Calculated properties

4H-SiC (P63mc), Ga on Si's site next to a vacancy of C, on the hexagonal site of Si and the quasi-cubic site of C, net spin 0 μB at charge +1 and 1 μB at charge 0 by r2SCAN + one-dimensional multiphonon theory with HSE06 coupling (remark: other routes probably dominate; such values missed their lab check badly, and real capture can be far faster) => direct multiphonon hole capture cross-section at 300 K, charge state 0 5.3e-21 cm²